Calculated properties

Q: What does SevenNet-0 (machine-learned potential) give for FLaO₃Se (P-1) ([001] axis strained uniaxially by -3%)?
A: The average volume per atom is 19 A^3/atom.

Q: What does SevenNet-0 (machine-learned potential) give for BaHfSb2 (R-3m)?
A: The average volume per atom is 33 A^3/atom.